Simulation summary

| Formula | Symmetry | Case | Theory | Remark | Electron effective mass m* [m₀] |
|---|---|---|---|---|---|
| InAlSe3 | R3c | - | PBE | doubtful: the gap is so narrow that the bands may be inverted | 0.05 |
| sodium lithium copper chloride NaLi2Cu3Cl6 | P31m | - | LDA | - | 0.31 |
| AlInO3 | C2/m | - | PBE | - | 0.29 |
| magnesium zinc gallium oxide MgZnGa4O8 | F-43m | - | PBEsol | - | 0.26 |
| Ti2GeO6 | C2 | - | PBEsol | doubtful | 1.89 |
| strontium hafnium titanium oxide Sr2HfTiO6 | I4/m | - | PBE+U | doubtful | 0.81 |
| CsKNaAlH6 | F-43m | - | r2SCAN | - | 0.40 |
| SnGeS2Se2 | Pm | - | vdW-DF-cx | doubtful: the gap is so narrow that the bands may be inverted | 0.39 |
| Hf2SnSO5 | - | two-dimensional (2D) nanosheet | PBEsol | - | 0.43 |
| Al4As3P | P-43m | - | RPBE | - | 0.32 |
| Sn2SSe | Amm2 | two-dimensional (2D) nanosheet, 4 monolayers | LDA | doubtful | 0.06 |
| In3Al3As5P | Cm | - | PBEsol | - | 0.07 |